First-principles data

Calculations on one antimony atom incorporated on the nickel sublattice of NiSi at 4.0 Å below the Ni/Si-terminated (111) face (lattice constants ordered b < a < c) with rev-vdW-DF2 (remark: this method missed its lab check on pure metals; metastable, as a structure with a displaced host atom lies over 1 eV lower) yield a ΔE for host + SbH3(g) → host with Sb replacing one Ni + 3/2 H2(g) + Ni(s, ferromagnetic) of 2.84 eV.

Calculations on W in place of one Co atom in the top plane of the Co/Si-terminated CoSi2(110) surface with rev-vdW-DF2 (remark: this method missed its lab check on pure metals) yield an E_sub (W from W(s), Co to FM Co(s)) of 1.97 eV.

Calculations on a single As_Ru defect on a site 2.3 Å under the stepped (10-15) surface of Ru with rev-vdW-DF2 (remark: this method missed its lab check on pure metals) yield a reaction energy of As-for-Ru substitution by AsH3 gas, with 3/2 H2(g) and solid Ru as by-products of -0.35 eV and a solute segregation energy (zero at the corresponding site 3.9 Å deep, negative where this site is more stable) of -0.35 eV.

With r2SCAN+rVV10 on rescaled rev-vdW-DF2 geometries, we obtain for B in place of one Rh atom 0.7 Å below the stepped Rh(211) surface (B relaxes off the site) (remark: the same calculation in rev-vdW-DF2 missed its lab check on pure metals; the slab may have a lower magnetic state; metastable, as a structure with a displaced host atom lies lower) a reaction energy of B-for-Rh substitution by BH3 gas, with 3/2 H2(g) and solid Rh as by-products of -0.88 eV and a solute segregation energy (zero at the corresponding site 4.5 Å deep, negative where this site is more stable) of -1.04 eV.